Calculated properties

GaAlSb2 [P-4m2], Ru on Ga's site, an ordered alloy | G0W0@r²SCAN + r²SCAN+rVV10 relaxation energies (remark: spin-orbit coupling matters here, and is left out; less sure for a partly filled d or f shell; not converged with the cell's size; not checked against measurements) | charge-state transition level (+/0) referenced to the VBM: 0.61 eV